Within r2SCAN meta-GGA, FeTaO4 in C2/m is found to have a formation energy of -2.50 eV/atom.

the scandium palladium oxide Sc3PdO in I4/mcm was studied in HSE06 hybrid DFT (remark: doubtful: it includes the strain energy of another functional's geometry), where its formation energy equals -1.73 eV/atom.

the Nb-V-Ir compound Nb4VIr5 in P4/mmm was studied in r2SCAN+SOC (remark: doubtful: it includes the strain energy of another functional's geometry), where its formation energy equals -0.58 eV/atom.

Within PET-OMAD-S (machine-learned potential), the barium copper silicide BaCuSi in P4/nmm is found to have a formation energy of -0.30 eV/atom.